Ge10SiC (Cm, monoclinic) was studied in r²SCAN+SOC, where its DOS near EF (about ±0.4 eV) equals 0.078 states/eV per atom.
Within r2SCAN, a titanium-for-iridium substitution (Ti_Ir) in Cr3Ir (Pm-3n, cubic) (1 out of 8) is found to have a DOS near EF (about ±0.4 eV) of 1.202 states/eV per atom.
A barium-for-strontium substitution (Ba_Sr) in SrPd3Au2 (P6/mmm, hexagonal) (1 out of 6) was studied in TM, where its DOS near EF (about ±0.4 eV) equals 0.596 states/eV per atom.
Within HSE06, La2Sc2Bi2P (I4/mmm, tetragonal) is found to have a DOS near EF (about ±0.4 eV) of 0.663 states/eV per atom.
An indium-for-silicon substitution (In_Si) (4-fold site) in La2Au4GaSi3 (C222, orthorhombic) (1 out of 9) was studied in HSE12s, where its DOS near EF (about ±0.4 eV) equals 0.280 states/eV per atom.
A hydrogen-for-nitrogen substitution (H_N) (site 6 of 6) in HfZr4NbN6 (P3m1, trigonal) (1 out of 18) was studied in r2SCAN, where its DOS near EF (about ±0.4 eV) equals 0.301 states/eV per atom.
Nb5W (Cmmm, orthorhombic) was studied in r²SCAN+D3(BJ)-ATM, where its DOS near EF (about ±0.4 eV) equals 1.157 states/eV per atom.
A bismuth-for-antimony substitution (Bi_Sb) in uranium antimonide (Pm-3m, cubic) (1 out of 16) was studied in r2SCAN, where its DOS near EF (about ±0.4 eV) equals 1.088 states/eV per atom, its spin polarization near EF equals 77.18 %, its net μ_spin per cell equals 48.35 Bohr magnetons and its largest single-site spin moment (m_max) equals 2.730 Bohr magnetons.
Within PBEsol, P substituting for Si (site 2 of 5) in Ge6Si5C (Pm) (1 in 10) is found to have a DOS near EF (about ±0.4 eV) of 0.153 states/eV per atom.
A niobium-for-hafnium substitution (Nb_Hf) (14-fold site) in Hf5Fe2Au (I4/mcm, tetragonal) (1 out of 20) was studied in rev-vdW-DF2, where its DOS near EF (about ±0.4 eV) equals 0.936 states/eV per atom.
A molybdenum-for-hafnium substitution (Mo_Hf) in HfTa2N (P4/nmm, tetragonal) (1 out of 8) was studied in BEEF-vdW, where its DOS near EF (about ±0.4 eV) equals 0.717 states/eV per atom.
A silver-for-gold substitution (Ag_Au) (4-fold site) in BaAu3Ge (C2/m, monoclinic) (1 out of 18) was studied in HISS, where its DOS near EF (about ±0.4 eV) equals 0.334 states/eV per atom.
Within LDA, a nickel-for-rhodium substitution (Ni_Rh) in B2 RhIn (25% Ni-doped) is found to have a DOS near EF (about ±0.4 eV) of 0.571 states/eV per atom.
Within PBEsol, SrNi2Ga2 (Cmme, orthorhombic) is found to have a DOS near EF (about ±0.4 eV) of 0.610 states/eV per atom.
V2Co3NiSi6 (R3m) was studied in r2SCAN, where its DOS near EF (about ±0.4 eV) equals 0.390 states/eV per atom.
Within PBEsol, ZrTi6Ge4 (R-3m) is found to have a DOS near EF (about ±0.4 eV) of 0.949 states/eV per atom.
A tin-for-gallium substitution (Sn_Ga) in Fe4Ir2GaGe (P-4m2, tetragonal) (1 out of 4) was studied in PBEsol, where its DOS near EF (about ±0.4 eV) equals 0.629 states/eV per atom, its spin polarization near EF equals -20.63 %, its net μ_spin per cell equals 38.67 Bohr magnetons and its largest single-site spin moment (m_max) equals 2.834 Bohr magnetons.
Se substituting for N (site 1 of 6) in HfZr4TiN6 (P3m1) (1 in 18) was studied in r²SCAN+rVV10, where its DOS near EF (about ±0.4 eV) equals 0.337 states/eV per atom.
A neutral indium self-interstitial (In_i) in Ti5In3 (Cmmm, orthorhombic) (calculated in a cell of 32 atoms) was studied in HSE12s, where its DOS near EF (about ±0.4 eV) equals 0.752 states/eV per atom.
A platinum-for-aluminum substitution (Pt_Al) in A15 triniobium aluminide (Pm-3n, cubic) (6.25% Pt-doped) was studied in MS-B86bl, where its DOS near EF (about ±0.4 eV) equals 1.166 states/eV per atom.
An aluminum-for-silicon substitution (Al_Si) in α-iron disilicide (1 out of 36) was studied in OFR2, where its DOS near EF (about ±0.4 eV) equals 0.381 states/eV per atom.
Neutral antisite zirconium on the scandium sublattice (Zr_Sc) (site 3 of 4) in Sc9ZrAl2 (P4/mmm, tetragonal) (calculated in a cell of 24 atoms) was studied in r2SCAN, where its DOS near EF (about ±0.4 eV) equals 1.216 states/eV per atom.
Within r2SCAN, W substituting for Mo in TaMoSi2C4 (P3m1) (1 in 4) is found to have a DOS near EF (about ±0.4 eV) of 0.331 states/eV per atom.
1T-niobium diselenide was studied in r2SCAN, where its DOS near EF (about ±0.4 eV) equals 0.530 states/eV per atom.
A platinum-for-iridium substitution (Pt_Ir) (site 2 of 2) in Zr2CrIr2CuAl2 (P-4m2, tetragonal) (1 out of 8) was studied in r²SCAN+rVV10, where its DOS near EF (about ±0.4 eV) equals 0.351 states/eV per atom, its spin polarization near EF equals 51.38 %, its net μ_spin per cell equals 12.99 Bohr magnetons and its largest single-site spin moment (m_max) equals 3.404 Bohr magnetons.
A manganese-for-titanium substitution (Mn_Ti) in ZrTi2TaGe2 (P4mm, tetragonal) (1 out of 8) was studied in r2SCAN (remark: doubtful: the cells may be in different spin or electronic states, so their differences needn't come from the stated change), where its DOS near EF (about ±0.4 eV) equals 0.547 states/eV per atom.
Cl substituting for S (site 1 of 3) in HfSnS3Te (P3m1) (1 in 12) was studied in HSE03, where its DOS near EF (about ±0.4 eV) equals 0.338 states/eV per atom.
Within HSEsol, a neutral Pt vacancy in VRuCoPt (Pmmm) (32-atom cell) is found to have a DOS near EF (about ±0.4 eV) of 0.442 states/eV per atom.
An iodine-for-tellurium substitution (I_Te) in Sc6CrTe2 (P-62m, hexagonal) (1 out of 6) was studied in HSE12s, where its DOS near EF (about ±0.4 eV) equals 0.663 states/eV per atom.
Within PBEsol, Hf2VN3 (P-3m1, trigonal) (remark: doubtful) is found to have a DOS near EF (about ±0.4 eV) of 0.536 states/eV per atom.
Sb substituting for As (next to 3 Hf and 3 Mn) in MnHfAs2 (P-3m1) (1 in 16) was studied in optPBE-vdW, where its DOS near EF (about ±0.4 eV) equals 0.457 states/eV per atom, its spin polarization near EF equals -14.16 %, its net μ_spin per cell equals 29.66 Bohr magnetons and its largest single-site spin moment (m_max) equals 3.642 Bohr magnetons.
A neutral scandium-site vacancy (V_Sc) in Sc3Pd2NiSn3 (P-62m, hexagonal) (calculated in a cell of 27 atoms) was studied in BEEF-vdW, where its DOS near EF (about ±0.4 eV) equals 0.465 states/eV per atom.